Simulation summary

compound, theory, remark, result
the gas-phase reaction ZnH(NEt2) → ZnH(NHEt) + C2H4, ωB97M-V//PBE0-D3(BJ), not checked against measurements, ΔH(298 K) of reaction 81.0 kJ mol⁻¹; ΔGr at 298 K and 1 bar 30 kJ mol⁻¹; ΔGr at 500 K and 1 bar -5 kJ mol⁻¹; ΔGr at 700 K and 1 bar -40 kJ mol⁻¹
gas-phase reaction AsI3 + NH3 → AsI2(NH2) + HI, CCSD(T)//PBE0-D3(BJ), not checked against measurements, ΔH(298 K) of reaction 61.7 kJ mol⁻¹